{"compound": "La₂Cr₂B₃", "space_group": "C2/m, monoclinic", "method": "r2SCAN", "density [g cm⁻³]": 5.55, "energy relative to the most stable decomposition products [meV per atom]": 92, "cohesive energy (E_coh) [eV per atom]": 5.03, "Fermi-level density of states [per eV per atom]": 0.55}
{"compound": "AlVO(BO₃)", "space_group": "Pnma, orthorhombic", "method": "PBEsol+DMFT at 600 K", "magnetic-ion PDOS normalized to the total DOS at the poorer DMFT gap edge (0 when the gap is absent or determined by a wide band) [%]": 16}
{"compound": "MnCoNi₂Be₂", "space_group": "P4mm, tetragonal", "method": "r2SCAN", "V/N [A^3/atom]": 9.7}
{"compound": "CaPtH6", "space_group": "R-3m", "method": "r2SCAN", "energy relative to the most stable decomposition products [meV per atom]": 18}
{"compound": "CoPt₃", "space_group": "P6₃/mmc, hexagonal", "method": "r2SCAN", "density [g cm⁻³]": 18.40, "energy relative to the most stable decomposition products [meV per atom]": 83, "cohesive energy (E_coh) [eV per atom]": 5.49, "Fermi-level density of states [per eV per atom]": 1.13}
{"compound": "Y₂Ge₃N₄", "space_group": "P4̄m2, tetragonal", "method": "r2SCAN", "formation enthalpy [eV per atom]": -0.76}
{"compound": "Nb₂O₃", "space_group": "R3̄c, rhombohedral", "method": "r2SCAN", "density [g cm⁻³]": 6.68}
{"compound": "CuSi3", "space_group": "R-3m", "method": "r2SCAN", "V/N [A^3/atom]": 17.6}
{"compound": "KMg₂SbTe", "space_group": "Pnma, orthorhombic", "system": "light: 638, lifetime: 1, gap: HSE06, bands: semilocal", "method": "HSE06, with r2SCAN's spin-orbit correction", "calculated absorber band gap in the cell [eV]": 1.87}
{"compound": "Ba5GeN2", "space_group": "Pmmn", "method": "r2SCAN+rVV10", "density [g cm⁻³]": 5.53, "energy relative to the most stable decomposition products [meV per atom]": 57, "cohesive energy (E_coh) [eV per atom]": 3.72}
{"compound": "Cd₄Zn₇CoMo₁₂O₄₈", "space_group": "P1, triclinic", "method": "r2SCAN+U", "calculated band gap [eV]": 2.35}
{"compound": "α-ZnAl₂S₄", "method": "r2SCAN", "total magnetic moment per atom [μ_B/atom]": 0.00}